formula & case & method & remark & H$_{rel}$ (298 K, separated reactants as zero) [kJ/mol] \\
\hline
intermediate of the gas-phase ligand exchange Ni(Me-amd)2 + AlH3 → NiH(Me-amd) + AlH2(Me-amd) & singlet, with both the old and the new bonds; Me-amd: N,N'-dimethylacetamidinate & PBE0-D3(BJ)//ωB97X-D3(BJ) & not checked against measurements; spin-contaminated & -221.2 \\
product complex of the gas-phase reaction Si(CH3)2(N(CH3)2)2 + Si(OH)3(Si(OH)3) → Si(CH3)2(N(CH3)2)(Si(OH)3) + Si(OH)3(N(CH3)2) & singlet; second reactant: a molecular model of an oxygen vacancy, which is an Si-Si bond; surface modeled: silica & PBE0-D3(BJ)//ωB97X-D3(BJ) & not checked against measurements & -93.6 \\
the reactant complex of the gas-phase ligand exchange Ga(C2H5)F2 + Zn(C2H5)2 → Ga(C2H5)2F + Zn(C2H5)F & singlet & r2SCAN-D4//ωB97X-D3(BJ) & not checked against measurements & -51.3 \\
the reactant complex of the gas-phase oxidative addition TaHCp2 + Cl2 → TaHCp2Cl2 & triplet & PBE0-D3(BJ)//ωB97X-D3(BJ) & not checked against measurements; strong spin-orbit coupling is left out & -8.8 \\
intermediate minimum on the potential energy surface for the gas-phase ligand exchange WO$_{2}$Cl$_{2}$ + BBr$_{3}$ → WO$_{2}$BrCl + BBr$_{2}$Cl & on the singlet surface, new bonds made with the old ones still present & r2SCAN-D4//ωB97X-D3(BJ) & not checked against measurements & 30.8 \\
reactant complex of the gas-phase ligand exchange Nb((CH3)3CN)(N(CH3)2)3 + Zn(C2H5)2 → Nb((CH3)3CN)(N(CH3)2)2(C2H5) + Zn(N(CH3)2)(C2H5) & spin singlet & ωB97M-V//ωB97X-D3(BJ) & not checked against measurements & -51.3 \\
reactant complex of the gas-phase abstraction Mo((CH3)3CN)2Cl2 + CH3 → Mo(CH3C(CH2)(CH3)N)((CH3)3CN)Cl2 + CH4 & in the doublet electronic state & PW6B95-D3(BJ)//ωB97X-D3(BJ) & not checked against measurements & -8.6 \\
intermediate of the gas-phase reaction Ti(N(CH3)2)4 + Si(NH2)4 → Ti(N(CH3)2)3(NH2) + Si(NH2)3(N(CH3)2) & singlet, with both the old and the new bonds; second reactant: a molecular model of an amino group; surface modeled: silicon nitride & PW6B95-D3(BJ)//ωB97X-D3(BJ) & not checked against measurements & -26.5 \\
intermediate local minimum on the potential energy surface of the gas-phase protolysis MoO(NH$_{2}$)$_{3}$Cl + NH$_{3}$ → MoO(NH$_{2}$)$_{4}$ + HCl & singlet, whose only reacting bonds are the old H-N and the new Mo-N, off the path & PW6B95-D3(BJ)//ωB97X-D3(BJ) & not checked against measurements & 27.2 \\
initial complex of ScHBr$_{2}$ with AlH$_{3}$ on the gas-phase ligand-exchange pathway to ScH$_{2}$Br + AlH$_{2}$Br & spin singlet & PW6B95-D3(BJ)//ωB97X-D3(BJ) & not checked against measurements & -188.2 \\
reactant adduct in the vapor-phase protolysis step Nb(CH$_{3}$O)Cl$_{4}$ + CH$_{3}$OH → Nb(CH$_{3}$O)$_{2}$Cl$_{3}$ + HCl & spin singlet & ωB97M-V//ωB97X-D3(BJ) & not checked against measurements & -87.1 \\
post-reactive complex for GeCl$_{4}$ + Ga(CH$_{3}$)$_{3}$ → GeCl$_{3}$CH$_{3}$ + Ga(CH$_{3}$)$_{2}$Cl (ligand exchange, gas phase) & spin singlet & ωB97M-V//ωB97X-D3(BJ) & not checked against measurements & -132.4 \\
reactant complex of the gas-phase protolysis Ru(EtCp)(dmpd) + HCOOH → Ru(HCOO)(dmpd) + EtCpH & singlet; EtCpH: 1-ethylcyclopentadiene, dmpd: 2,4-dimethylpentadienyl & ωB97M-V//ωB97X-D3(BJ) & not checked against measurements & -40.8 \\
the reactant complex of the gas-phase oxygen transfer Rh(MeCp) + N2O → RhO(MeCp) + N2 & triplet & r2SCAN-D4//ωB97X-D3(BJ) & not checked against measurements & -109.2 \\
pre-abstraction complex for W(CH$_{3}$)$_{6}$ + OH → W(CH$_{2}$)(CH$_{3}$)$_{5}$ + H$_{2}$O (gas phase) & in the doublet electronic state & ωB97M-V//ωB97X-D3(BJ) & not checked against measurements & -7.4 \\
post-reactive complex for TaH(CH$_{3}$)$_{2}$Cl$_{2}$ + BH$_{3}$ → TaH$_{2}$(CH$_{3}$)Cl$_{2}$ + BH$_{2}$CH$_{3}$ (ligand exchange, gas phase) & spin singlet & r2SCAN-D4//ωB97X-D3(BJ) & not checked against measurements & -173.0 \\
the reactant complex of the gas-phase abstraction Ni(EtCp)2 + OH → Ni(cyclo[C(CH2CH2)CHCHCHCH])(EtCp) + H2O & doublet & PBE0-D3(BJ)//ωB97X-D3(BJ) & not checked against measurements & -109.3 \\
reactant adduct in the vapor-phase protolysis step Zr(OH)F$_{3}$ + H$_{2}$O → Zr(OH)$_{2}$F$_{2}$ + HF & spin singlet & r2SCAN-D4//ωB97X-D3(BJ) & not checked against measurements & -64.6 \\
reactant complex of the gas-phase protolysis Pt(MeCp)(CH3)2Cl + HCl → Pt(MeCp)(CH3)Cl2 + CH4 & spin singlet & ωB97M-V//ωB97X-D3(BJ) & not checked against measurements & -33.9 \\
initial complex formed between TiBr$_{4}$ and SiHCl in the gas phase en route to the insertion product Ti(SiHBrCl)Br$_{3}$ & spin singlet & ωB97M-V//ωB97X-D3(BJ) & not checked against measurements & -57.6 \\
reactant complex of the gas-phase ligand exchange ScCp2Cl + Al(CH3)3 → Sc(CH3)Cp2 + Al(CH3)2Cl & spin singlet & ωB97M-V//ωB97X-D3(BJ) & not checked against measurements & -29.1 \\
reactant complex of the gas-phase silylation Ti(N(CH3)2)4 + SiH2Cl2 → Ti(N(CH3)2)3(SiHCl2) + HN(CH3)2 & spin singlet & PBE0-D3(BJ)//ωB97X-D3(BJ) & not checked against measurements & -27.6 \\
reactant adduct in the vapor-phase protolysis step Hf(NH$_{2}$)$_{2}$I$_{2}$ + NH$_{3}$ → Hf(NH$_{2}$)$_{3}$I + HI & spin singlet & ωB97M-V//ωB97X-D3(BJ) & not checked against measurements & -87.2 \\
reactant adduct in the vapor-phase protolysis step HfF$_{4}$ + H$_{2}$O$_{2}$ → Hf(OOH)F$_{3}$ + HF & spin singlet & r2SCAN-D4//ωB97X-D3(BJ) & not checked against measurements & -73.2 \\